| compound | symmetry | functional | remark | result |
|---|---|---|---|---|
| Fe4CoNi11 | P4/mmm | PET-OMat-S (machine-learned potential) | - | VRH shear modulus G 95.16 GPa; Hill Young's modulus EH 238.8 GPa; C11 234.9 GPa; C12 130.7 GPa; C13 121.4 GPa; C33 243.0 GPa |
| Sn7CdO8 | Amm2 | rVV10 | - | VRH shear modulus G 14.85 GPa; Hill Young's modulus EH 39.28 GPa; Poisson's ratio (Voigt–Reuss–Hill average) 0.323 |
| Pd4ScAs2 | P4_2/mnm | PET-OMAD-S (machine-learned potential) | - | VRH shear modulus G 21.09 GPa; Hill Young's modulus EH 60.29 GPa; C11 155.0 GPa; C12 137.0 GPa; C13 134.4 GPa; C33 158.4 GPa |
| Cu2AgCo3 | P3m1 | EAM (force field) | - | VRH shear modulus G 44.14 GPa; Hill Young's modulus EH 119.8 GPa; C11 210.7 GPa; C12 106.7 GPa; C13 94.56 GPa; C33 253.2 GPa |
| ordered Ba0.5Ca0.5Te2 | P4/nbm | PET-MAD-S 1.6 (machine-learned potential) | - | VRH shear modulus G 19.36 GPa; Hill Young's modulus EH 48.73 GPa; C11 54.35 GPa; C12 36.20 GPa; C13 17.34 GPa; C33 54.87 GPa |
| Zn3Ni2IrZr3 | P-62m | SevenNet-l3i5 (machine-learned potential) | - | VRH shear modulus G 16.86 GPa; Hill Young's modulus EH 48.48 GPa; C11 173.5 GPa; C12 149.0 GPa; C13 139.3 GPa; C33 126.9 GPa |
| Nb2VCr | C2 | PET-OMat-S (machine-learned potential) | doubtful | VRH shear modulus G 19.27 GPa; Hill Young's modulus EH 55.84 GPa; excess enthalpy over a mechanical mixture of Immm V3Cr and Immm Nb3Cr 28.91 meV/atom; Poisson's ratio (Voigt–Reuss–Hill average) 0.449; longitudinal wave velocity of the polycrystalline aggregate 5.171 km/s; vt (polycrystal) 1.577 km/s |
| InSbSe2 | R-3m | PET-OMAD-S (machine-learned potential) | - | VRH shear modulus G 18.10 GPa; Hill Young's modulus EH 48.27 GPa; C11 71.03 GPa; C12 30.45 GPa; C13 42.70 GPa; C33 61.91 GPa |